DFT results

Formula, Space group, System, Theory, Remark, Result
VCuSe2, P6_3mc, -, PBEsol, -, energy of formation -0.5 eV/atom
Co4PtNi, P6/mmm, pressure: 6 GPa, r2SCAN, without LO-TO splitting, top optical phonon 305 cm-1
TiV2Au, F-43m, -, WC, -, density of states within about 0.2 eV of the Fermi level 1.281 states/eV per atom; mean Fermi velocity 2.150 10⁵ m/s
ordered KBaAs0.75P0.25, P-43m, -, PBEsol, -, mean electron mass 0.24 m_e
paramontroseite VO2, Pnma, "[001], [100] shear strain component = +1.8%", TPSS, -, net moment 0.3 μB/atom
SrThBr6, R-3, under biaxial strain of +2% in the (0001) plane, B1WC, -, calculated band gap 5.5 eV
SrAuIn2Ge, I4mm, -0.5% uniaxial strain along [110], LDA, -, volume 23 Å³/atom
TaCoIrAl, Pmmm, keeping the TaRuIrAl lattice, r2SCAN, -, calculated band gap 0.0 eV